Calculated properties

| Compound | Space group | System | Method | Remark | Result |
|---|---|---|---|---|---|
| 4H-CSi | - | C_{Si}-Sc_{Si}, 4H phase, S = 1/2 center at the Si h site and Si k site, net charge 0 e, local symmetry close to Cs | PBEsol on HSE06 geometries | - | net spin magnetization summed over all C sites 0.92 electrons; net spin magnetization summed over all Sc sites 0.01 electrons; net spin magnetization summed over all Si sites 0.07 electrons |
| N2O* → N2* + O* on Mo(110) with 10.7 × 10¹⁴ O atoms/cm² present beforehand | - | surface cell area 1.12 nm² | r2SCAN+rVV10//rev-vdW-DF2 | the same calculation in rev-vdW-DF2 missed its lab check on clean surfaces' barriers; the layer rearranges into a higher form than its reference, and a lower one may exist; an adsorbed state may be short-lived; it may split as it lands; the layer has a lower arrangement that the search missed | forward activation barrier from the adsorbed reactant 0.16 eV |
| hydroxyl-covered α-Al2O3(0001) surface bearing 15.3 bridging OH groups nm⁻² | - | reaction W(CO)6 → W(CO)5* + CO (neutral ligand's displacement), 1.37 nm² surface cell | transition-state theory on ωB97M-V//r2SCAN+rVV10 | not checked against measurements; a lower path may exist | log10 of the surface reaction rate constant in s⁻¹, starting from the adsorbed state, at 300 °C -0.4; log10 of the surface reaction rate constant in s⁻¹, starting from the adsorbed state, at 400 °C 1.6 |
| gaseous ZnH(OMe) | - | name: hydrido(methoxo)zinc | binary-encounter-Bethe (BEB) theory on G0W0 levels//ωB97X-D3(BJ) | not checked against measurements | total electron impact ionisation cross-section at 70 eV 8.15 Å²; total electron impact ionisation cross-section at 100 eV 8.26 Å²; total electron impact ionisation cross-section at 200 eV 7.18 Å²; total electron impact ionisation cross-section at 500 eV 4.69 Å²; total electron impact ionisation cross-section at 1000 eV 3.01 Å² |
| reaction MoI4* + Si* → MoI3* + SiI* on Mo/Si-terminated tetragonal MoSi2(110) | - | - | harmonic transition-state theory on rev-vdW-DF2 | this method missed its lab check on barriers | log10 of the forward rate constant in site⁻¹ s⁻¹ at 200 °C and unit coverages -0.1; log10 of the forward rate constant in site⁻¹ s⁻¹ at 300 °C and unit coverages 2.2; log10 of the forward rate constant in site⁻¹ s⁻¹ at 400 °C and unit coverages 3.8; lg(k_rev/s⁻¹) at 300 °C, site-normalised, unit coverages 7.6 |
| ferroelectric orthorhombic HfO2 | - | F_{O}-Sc_{Hf}, charge +1, spin 1/2, on the O site with 3 Hf at a mean 2.10 Å, about C1 symmetry, nucleus: Hf with 7 O at 2.03 to 2.24 Å, 2.24 Å from the atom with the most spin | DD-PBE0 on HSE06 geometries | a lower, rearranged state exists; the electron may be partly the host's own; the isotropic part lacks core polarization | isotropic component of the ¹⁷⁷Hf hyperfine tensor -15.1 MHz; dipolar ¹⁷⁷Hf hyperfine coupling constant T (A∥ = a_iso + 2T) -0.62 MHz |
| GaP | - | Te_{P}-H_{i}, ground-state structure at each charge state q | r²SCAN | not checked against measurements | elastic dipole P at charge 0, with P_ij = P δ_ij (positive for expansion of the host) 10.0 eV |
| clean MgO(100) surface | - | surface Mg atom (bonded to 5 O, and to N of the adsorbate; 0.1 Å above the adsorbate-free surface's top heavy atom; Mg-O 2.07 to 2.22 Å, Mg-adsorbate N 2.18 Å; one of 2 alike) beside intact adsorbed W(NtBu)2(NMe2)2, adsorbed at an areal density of 0.57/nm² | HSE06 ΔSCF on r2SCAN+rVV10 geometries | its lab check passed, but had no case like this; its calibration, in a metal, may not carry over | E_B(Mg 2p3/2) (adsorbate-free surface E_vac = 0, calibrated to one experimental line) 53.35 eV |
| reactant complex of the gas-phase protolysis Ir(Me-amd)(CO)2 + CH3OH → Ir(CH3O)(CO)2 + HMe-amd | - | singlet; HMe-amd: N,N'-dimethylacetamidine, Me-amd: N,N'-dimethylacetamidinate | r2SCAN-D4//ωB97X-D3(BJ) | not checked against measurements | enthalpy relative to the separated reactants at 298 K -28.9 kJ mol⁻¹ |
| AsGa | - | Rh_{i} defect, charge -1, atom: As with 4 Ga at 2.40 to 2.55 Å and 1 Rh at 2.47 Å, 2.5 Å from the defect | r²SCAN | - | ground-state q_Bader(As) -0.63 e; Bader charge difference Δq of As (defective minus pristine crystal) 0.04 e |
| Co | #194 | (0001) cleavage through a layer of substitutional V on Co sites, V coverage 4.78 atoms nm⁻² or 1 per 4 primitive 1×1 cells, no net cell charge, cleavage through a 1.98 Å interlayer gap | RPBE on rescaled PBEsol geometries | not checked against measurements | relative shift of the maximum traction from the pure-crystal value, estimated at the opening of maximum traction in PBEsol 0.4 % |
| reaction in which H2O2 in water oxidizes the cadmium–sulfur bond of the CdS model cluster Cd(OH)(H2O)2-SH | - | 3 extra explicit H2O, [etchant] = 1 M, multistep oxidation pathway | ωB97M-V/SMD//B3LYP-D4 | this method missed its lab check; probably too high, as this functional overestimates saddles with a long O-O bond; the metal has fewer neighbors than in many solids, so may react far more easily than its film; the metal may hold too few waters; ωB97M-V's barriers on metals are below measured ones | gas-phase electronic contribution to the activation free energy at 25 °C 139.1 kJ mol⁻¹; continuum solvation contribution to ΔG‡ at 25 °C -9.2 kJ mol⁻¹; ZPE correction to the activation free energy at 25 °C -8.2 kJ mol⁻¹; ΔH_therm contribution to ΔG‡(25 °C) -0.6 kJ mol⁻¹; entropic barrier −TΔS‡ at 25 °C 2.6 kJ mol⁻¹ |
| H_O (one H on an O site) in amorphous In-Ga-Mg oxide with In:Ga:Mg = 1:1:1 | - | - | DD-PBE0 | a learned potential made the glass; not checked against measurements; leaves out levels buried in the valence band; some of its traps are shallow in r2SCAN, and may ionise in a larger cell | SD over sites of the filled KS defect level, q = -1 0.29 eV |
| the reaction Ni(CH2CHCH2)Cp(g) + 5 AlH3(N(CH3)3)(g) → NiAl3(s) + AlH2Cp(g) + AlH2(CH2CHCH2)(g) + 5 N(CH3)3(g) + 11/2 H2(g) | - | - | optB88-vdW//rev-vdW-DF2 | this method missed its lab check, putting depositions too far uphill | reaction energy (electronic) -0.08 eV; ΔG at 200 °C with each gas at 1 bar -4.36 eV; ΔG at 300 °C with each gas at 1 bar -5.18 eV; ΔG at 400 °C with each gas at 1 bar -6.01 eV |
| gaseous TiCl4(thf) | - | name: tetrachloro(tetrahydrofuran)titanium | binary-encounter-Bethe (BEB) theory on Hartree-Fock orbitals with an ωB97M-V threshold | not checked against measurements | ionization rate constant K_iz for Maxwellian electrons at T_e = 2 eV 3.6e-16 m³/s; ionization rate constant K_iz for Maxwellian electrons at T_e = 3 eV 3.7e-15 m³/s; ionization rate constant K_iz for Maxwellian electrons at T_e = 5 eV 2.8e-14 m³/s; ionization rate constant K_iz for Maxwellian electrons at T_e = 10 eV 1.6e-13 m³/s |
| Sb-substituted 2H-MoSe2 (P63/mmc, 2.08% of Se replaced, N_Sb = 6.7×10²⁰ cm⁻³) | - | layered bulk, neutral dopants in a periodic supercell, undoped r2SCAN+rVV10 lattice parameters, without SOC | HSE06 on r2SCAN+rVV10 geometries | this method missed its lab check; the sampled k-points may miss some valleys | m*_opt (holes) 0.986 mₑ; intraband plasma frequency 0.970 eV |
| amorphous 3:2:1 indium-gallium-zinc oxide | - | O atom (bonded to 2 In and 2 Ga; to 2 In and 1 Ga without the defect; 3.21 Å from the defect) at an O vacancy (charge 0; the missing O was bonded to 2 In and 1 Ga; nearest metals In at 1.7 Å, In at 1.9 Å, Ga at 2.6 Å, Ga at 3.1 Å and Ga at 3.4 Å) | r²SCAN | such values missed their lab check; a learned potential made the glass | ¹⁷O C_Q -2.88 MHz; EFG asymmetry parameter η 0.68 |
| Se_N substitutional at an N dangling-bond site with two Ga and one Al neighbour, near a SiO2/polar-face Al0.25Ga0.75N interface | - | distance from interface 2 1.1 Å, within Al0.25Ga0.75N, (000-1) N-face in contact with SiO2 | HISS | one site in one model; the same calculation in HSE06 missed its lab check | E_t − E_v (+1/0), Al0.25Ga0.75N 0.41 eV |
| a free-standing (10-10) film of 8 cation layers cut from hexagonal (P-3m1) La2O3 | - | indexed on a 3.9 × 3.9 × 6.1 Å cell, bare | one-shot HSE06 on r2SCAN+rVV10 orbitals and geometries | not checked against measurements | γ_surf (mean of both faces) 1.3 J/m^2; film energy relative to the bulk hexagonal (P-3m1) phase 248.0 meV per cation |
| Al3Sc | #221 | substitutional Nb on the Sc sublattice at an anti-phase boundary on (111), shift vector (1/2)[1-10], taking its bulk site as zero | r2SCAN (VASP) | not checked against measurements; the reference site may not be converged | segregation energy at a site with 11 aluminum and 1 scandium neighbours, 1.2 Å from the fault centre -0.419 eV; site energy ΔE for 12-fold Al coordination, 3.5 Å from the central plane of the planar defect -0.080 eV; site energy ΔE for 12-fold Al coordination, 5.9 Å from the central plane of the planar defect 0.038 eV; site energy ΔE for 12-fold Al coordination, 8.3 Å from the central plane of the planar defect -0.038 eV |
| low quartz (O2Si) | - | F_{O}-Mg_{Si}, total magnetization (μB): 1 for q = +2, 0 for q = +1 | DD-r2SCAN | it has rearranged away from the named sites | configuration-coordinate difference ΔQ between the q = +2 and q = +1 equilibrium geometries 2.52 amu^½ Å; peak atomic displacement for the +2/+1 charge-state pair 0.31 Å |
| zinc-blende ZnSe | F-43m | Pb on Zn's site, net spin 1 μB at charge +1 and 0 μB at charge 0 | HISS | such values missed their lab check | E_em^vert (e⁻ capture, initial q = +1) 1.37 eV; vertical optical transition energy for electron ionization at q = 0 2.08 eV; vertical emission energy for radiative capture of a hole by the defect in charge state 0 0.78 eV; vertical absorption energy for exciting a valence band electron to the defect at charge +1 1.49 eV |
| hydroxylated β-Ga2O3(010), with 5.8 terminal OH and 5.8 bridging OH per nm² | - | surface O atom (bonded to 2 Ga, and to Ti of the adsorbate; 1.8 Å below the adsorbate-free surface's top heavy atom) beside the adsorbed product of the step O-H* + TiCl4 → O-TiCl3* + HCl, coverage 0.73 per nm² | r2SCAN on r2SCAN+rVV10 geometries | the product may have lower forms | ground-state partial charge on O from Bader analysis -1.21 e; final-state Bader charge of O, including the core-hole charge -0.77 e |
| surface reaction CH3CH(CH3)OH_ads → CH3C(CH3)OH_ads + H_ads on Rh(111) with 3.0 × 10¹⁴ cm⁻² of preadsorbed CH2CHCH2 | - | surface cell area 1.01 nm² | RPBE//rev-vdW-DF2 | it binds differently on the clean surface | coverage-induced shift of the transition-state energy from its clean-surface value, both relative to the gas phase 0.99 eV |